Simulation summary

* TiAl(101) on AlF3(01−12) (rhombohedral trifluoride structure): r2SCAN+rVV10 equilibrium interfacial distance d0 1.60 Å
* AlZnRu2 (Fm-3m): r²SCAN (remark: the magnetic order is undecided) maximum magnetic moment on an individual atom 0.55 μ_B, magnetisation μ0M 0.25 T, spin polarization ratio at the Fermi energy (absolute value) 31 %, energy change from FM to the most stable non-FM ordering 1 meV per magnetic atom